DFT results

In₂Ga₂AlAs₅ [R3m] (+3% biaxial strain parallel to (0001), zero out-of-plane strain) was studied in PET-MAD-S 1.6 (machine-learned potential), where its energy relative to the unstrained cell equals 19.38 meV/atom and its mean in-plane stress, positive in tension equals 3.917 GPa.
Within PBE, Dy18MnFe2Bi6 [Amm2] is found to have an energy of formation of -0.42 eV per atom.
NiMnSb [I-4m2] was studied in SevenNet-l3i5 (machine-learned potential) (remark: not the ground state), where its energy of formation equals -0.24 eV per atom.
L10-ordered MnGa was studied in PBE (remark: without LO-TO splitting), where its top optical phonon equals 258 cm⁻¹.
Within PBE, NiAs-type FeTe is found to have a lowest optical phonon at the zone centre (negative if imaginary) of 112.8 cm⁻¹.
marcasite-type OsP₂ (-0.8% strain applied along the [010] axis) was studied in PBE (remark: doubtful), where its static permittivity equals 30.3.
WBiI [P-6m2] (at 1 GPa) was studied in rev-vdW-DF2, where its volume equals 24.9 Å³ per atom.
RuCo3 [Cmmm] was studied in WC, where its net moment equals 1.13 μB per atom.
A sheet of Hf₂TiS₆ (-0.75% in-plane biaxial strain) was studied in PBE, where its energy relative to the unstrained cell equals 1.289 meV/atom and its mean in-plane stress, positive in tension equals -0.774 N/m.
A sheet of AuGaSSe (in the InGaSSe lattice) was studied in PBEsol+D3(BJ) (remark: doubtful), where its work function equals 5.13 eV.
Within HSE06@PBE, CaMgNF [I-4m2] is found to have a calculated smallest direct gap of 2.198 eV.
NaLaZr₂O₆ [Imm2] (+1.8% [010]/[001] shear strain) was studied in PBE, where its calculated smallest direct gap equals 3.821 eV.